Task: estimate the r2SCAN+D4 result for tetragonal Bi₂Na₂O₂SSe (space group P4mm, #99) ([001] axis strained uniaxially by +0.75%) (remark: without LO-TO splitting).
Answer: maximum zone-center phonon frequency (no LO-TO splitting) 453 cm⁻¹

Task: estimate the r²SCAN result for trigonal Ca₂H₂O₂ClBr (space group P3m1, #156) (remark: without LO-TO splitting).
Answer: maximum zone-center phonon frequency (no LO-TO splitting) 3752 cm⁻¹

Q: What does HSE give for trigonal Zn₂Cu₂LaMg (space group P3̄m1, #164) (remark: without LO-TO splitting)?
A: The maximum zone-center phonon frequency (no LO-TO splitting) is 227 cm⁻¹.

Task: estimate the PET-MAD-S 1.6 (machine-learned potential) result for tetragonal Al₃In₂As₅ (space group I4̄m2, #119) (at 3 gigapascals) (remark: without LO-TO splitting).
Answer: maximum zone-center phonon frequency (no LO-TO splitting) 394 cm⁻¹

Task: estimate the AM05 result for cubic RuNb₃ (space group Fm3̄m, #225) (remark: without LO-TO splitting).
Answer: maximum zone-center phonon frequency (no LO-TO splitting) 240 cm⁻¹

Q: What does HSE give for monoclinic ThRb₂Cl₄IBr (space group Cm, #8) (in the unit cell of Cs₂ThCl₄IBr) (remark: without LO-TO splitting)?
A: The maximum zone-center phonon frequency (no LO-TO splitting) is 285 cm⁻¹.

Task: estimate the PET-OMat-S+D3(BJ) (machine-learned potential) result for orthorhombic AlIn₃P₃Sb (space group Pmm2, #25) (remark: without LO-TO splitting).
Answer: maximum zone-center phonon frequency (no LO-TO splitting) 402 cm⁻¹

Task: estimate the GGA-PBEsol result for Zn3Se2Te (space group P3m1) (remark: without LO-TO splitting).
Answer: maximum zone-center phonon frequency (no LO-TO splitting) 228 cm⁻¹

Task: estimate the optB88-vdW result for 1T-SnSe₂ (sheared by +3% between the [112̄0] and [11̄00] axes) (remark: without LO-TO splitting).
Answer: maximum zone-center phonon frequency (no LO-TO splitting) 226 cm⁻¹

Q: What does GGA-PBEsol give for CuPN2 (space group I-42d) (+1.5% uniaxial strain along [110]) (remark: without LO-TO splitting)?
A: The maximum zone-center phonon frequency (no LO-TO splitting) is 978 cm⁻¹.

Q: What does GGA-PBEsol give for tetragonal GaPbTi₂Zr₂ (space group I4mm, #107) (remark: without LO-TO splitting)?
A: The maximum zone-center phonon frequency (no LO-TO splitting) is 267 cm⁻¹.

Task: estimate the GGA-PBEsol result for tetragonal Mo₂NbHf (space group P4/mmm, #123) (remark: without LO-TO splitting).
Answer: maximum zone-center phonon frequency (no LO-TO splitting) 246 cm⁻¹